DFT results

Task: estimate the GGA-PBEsol result for a thin film exposing the (100) face of Ag3Ni2 (~8 Å thick).
Answer: work function 4.63 eV

Task: estimate the LDA result for the (0001) face of dhcp Co (P63/mmc, No. 194) (film 13.9 angstroms in thickness).
Answer: magnetic moment 1.58 μB per atom

Q: What does vdW-DF-cx give for Ta12TiZr (R-3, No. 148)?
A: The volume is 17.9 Å3/atom.

Task: estimate the rSCAN result for a two-dimensional structure of 1T-HfSe2 (4-layer).
Answer: VBM depth below vacuum 5.81 eV

Q: What does LDA give for the (110) face of CdTi2 (I4/mmm, No. 139) (film 10.1 angstroms in thickness)?
A: The electronic DOS in a window of about ±0.2 eV centered on the Fermi energy is 1.504 states/eV per atom.

Task: estimate the revPBE+D3(BJ) result for a two-dimensional structure of Si2CO2 (I-4m2, No. 119) (2-layer).
Answer: VBM depth below vacuum 7.07 eV

Q: What does MACE-MPA-0 (machine-learned potential) give for Li2AgAu5 (C222)?
A: The K0 is 90 GPa.

Task: estimate the GGA-PBE result for the (11-20) surface of MoP (P-6m2) (14.6 Å film).
Answer: electronic DOS in a window of about ±0.2 eV centered on the Fermi energy 0.713 states/eV per atom

Task: estimate the PW91 result for the neutral point defect V(Hf) (site 2 of 2) in Hf2GeSiO8 (I-4, No. 82) (24 atoms per supercell).
Answer: M_tot per cell 4 Bohr magnetons and maximum site-projected spin moment 0.614 Bohr magnetons

Q: What does SevenNet-l3i5 (machine-learned potential) give for Co2VMnLi4P4 (I-42m, No. 121)?
A: The volume is 13.8 Å3/atom.

Task: estimate the MACE-MPA-0 (machine-learned potential) result for the (11-20) face of 3R-InAgO2 (film 8.2 angstroms in thickness).
Answer: surface energy σ 0.82 J/m²

Task: estimate the r²SCAN result for the point defect Se(As) in Ga3AsSb2 (I-4m2, No. 119) (20% Se doping).
Answer: calculated gap between the highest occupied and lowest unoccupied levels 0.000 eV

Q: What does PBE+D3(BJ) give for a sheet of 14H-CdI2 (P3m1) (3 layers)?
A: The EA is 3.92 eV.

Q: What does GGA-PBE give for a thin film exposing the (001) face of TaSi2 (roughly 9 Å in thickness, outermost Ta sites occupied by Zr)?
A: The work function is 3.48 eV.

Task: estimate the PET-OMat-S (machine-learned potential) result for AgCo2 (I4/mmm, No. 139).
Answer: shear modulus (VRH average) 53.60 GPa, E_Hill 141.5 GPa, C11 205.4 GPa, C12 76.90 GPa, C13 111.2 GPa and C33 166.7 GPa

Task: estimate the r²SCAN result for B substituting for C (next to 4 Hf and 2 Ti) in Hf3TiC4 (Pm-3m) (1 in 16).
Answer: substitution energy 1.34 eV

Q: What does GGA-PBEsol give for PtZrSi2 (Pmc21, No. 26)?
A: The electronic DOS in a window of about ±0.2 eV centered on the Fermi energy is 0.504 states/eV per atom.

Task: estimate the revPBE result for the (110) surface of YPtZn (I4mm) (7.5 Å film).
Answer: work function 2.85 eV

Task: estimate the GGA-PBEsol result for the (001) face of Ti3Hf2N5 (Immm, No. 71) (film 15.3 angstroms in thickness).
Answer: electronic DOS in a window of about ±0.2 eV centered on the Fermi energy 0.494 states/eV per atom

Task: estimate the GGA-PBEsol result for the (100) face of SnZnBeGeP4 (I-4, No. 82) (film 13.5 angstroms in thickness).
Answer: surface energy σ 1.07 J/m²

Task: estimate the GGA-PBEsol result for the (100) face of SnVO4 (Cmmm, No. 65) (film 9.7 angstroms in thickness).
Answer: maximum site-projected spin moment 1.086 Bohr magnetons

Q: What does GGA-PBE give for SnMg2O2Se2 (Cm, No. 8) (remark: doubtful: it includes the strain energy of another functional's geometry)?
A: The formation energy per atom is -1.37 eV per atom.

Task: estimate the GGA-PBE result for galena (PbS) (Fm-3m, No. 225).
Answer: lattice constant a 6.007 angstrom
When it is measured, a = 5.92 Å (galena).

Task: estimate the GGA-PBE result for the (11-20) face of alpha-Ti (film 5.9 angstroms in thickness).
Answer: calculated energy band gap 0.00 eV
Measurements on bulk Ti (P63/mmc) find a band gap of 0 eV (a metal, no gap).